DFT results

Compound & Symmetry & Case & Theory & G0W0 correction to the HSE06 band gap [eV] \\
\hline
In$_3$As$_5$O$_{12}$ & No. 217 & start: HSE06 & derived from G₀W₀@HSE06 & 0.94 \\
Cd$_5$MnO$_{11}$H$_7$F$_2$ & No. 156 & - & derived from G₀W₀@HSE06 & 2.04 \\